SevenNet-0+D3(BJ) (machine-learned potential) gives Hg2ZnSeTe2(100) surface (I-4m2, No. 119) (slab thickness = 6.7 Å) a γ_surf of 0.33 J m⁻².
PBE predicts that BaSeS(010) surface (Cc, No. 9) (slab thickness = 9.9 Å) has a γ_surf of 0.50 J m⁻².
PBE gives GeSc2SeTe3(100) surface (Imm2, No. 44) (slab thickness = 8.7 Å) a γ_surf of 0.16 J m⁻².
PBEsol gives a (001) slab of WMoSi4 (tungsten molybdenum silicide) (I41/amd, No. 141) (slab thickness = 11.7 Å) a γ_surf of 2.71 J m⁻².
PBE predicts that a (110) slab of ZrPtSi (zirconium platinum silicide) (F-43m, No. 216) (slab thickness = 10.8 Å) has a γ_surf of 1.96 J m⁻².
PBE+D3(BJ) gives the (0001) surface of β-Ge3N4 (P63/m) (6.2 Å film) (remark: doubtful: it includes the strain energy of another functional's geometry) a γ_surf of 2.16 J m⁻².
PET-OMat-S (machine-learned potential) predicts that B8 magnesium telluride(10-10) surface (slab thickness = 11.0 Å) has a γ_surf of 0.38 J m⁻².
MACE-MPA-0 (machine-learned potential) gives a (11-20) slab of InGaMgO4 (indium gallium magnesium oxide) (R3m, No. 160) (slab thickness = 6.6 Å) a γ_surf of 1.05 J m⁻².
PET-OMat-S (machine-learned potential) predicts that the (110) surface of chalcopyrite AgGaS2 (I-42d) (10.0 Å film) has a γ_surf of 0.33 J m⁻².
r2SCAN gives a (001) slab of WIrO4 (tungsten iridium oxide) (P21/c, No. 14) (slab thickness = 7.8 Å) (remark: doubtful: it includes the strain energy of another functional's geometry) a γ_surf of 1.55 J m⁻².
PW91 gives rutile tin dioxide(100) surface (slab thickness = 12.0 Å) a γ_surf of 1.09 J m⁻².
PBEsol gives the (001) surface of MnP-type PdGe (Pnma) (9.3 Å film) a γ_surf of 1.47 J m⁻².